compound; space group; theory; remark; ΔE_mix vs. Fm-3m RbF and Fm-3m RbCl [meV atom⁻¹]
tetragonal ClFRb2; P4/mmm, no. 123; LDA; doubtful: the cell and its end members may not have kept one structure; 116.3